Calculated properties

Crystal & Space group & Case & Method & Result \\
\hline
cubic Rb2LiFeF6 & Fm-3m, #225 & - & r2SCAN+U & vibrational free energy (50 K) 42 meV/atom; vibrational free energy (100 K) 40 meV/atom; vibrational free energy (200 K) 25 meV/atom; vibrational free energy (298 K) 1 meV/atom; vibrational free energy (600 K) -115 meV/atom; vibrational free energy (1000 K) -326 meV/atom \\
tetragonal FeSc(AsO4)2 & I-4m2, #119 & 300 K & r2SCAN+U & frequency below which heat is carried in 100 nm grains (50%) 119 cm-1; frequency below which heat is carried in 100 nm grains (90%) 313 cm-1 \\